Within DFT-PBEsol, Si substituting for Ga in Li2GaAlO4 in C2/m (1 in 4) is found to have a cell length a of 9.757 Å, a lattice parameter b of 2.867 Å, a lattice constant c of 4.965 Å, an average bond length at the dopant site (6 nearest neighbors) of 1.823 Å and a relative change in volume per atom of 1.023 %. SrCaSbI in P4/mmm was studied in PBE+D4, where its ΔE<sub>f</sub> equals -1.36 eV per atom.